Calculated properties

baddeleyite-type hafnium dioxide, complex of Zr substituting for Hf and Y substituting for Hf (Zr$_{Hf}$–Y$_{Hf}$), charge 0, spin 1/2, about C1 symmetry, nucleus: Y with 7 O at 2.16 to 2.37 Å, part of the defect, 2.37 Å from the atom with the most spin by HSE06 hybrid DFT (remark: the isotropic part lacks core polarization) → ⁸⁹Y hyperfine A-tensor eigenvalue of smallest magnitude 2.50 MHz, yttrium-89 principal hyperfine coupling of intermediate magnitude 2.80 MHz, ⁸⁹Y hyperfine A-tensor eigenvalue of largest magnitude 3.05 MHz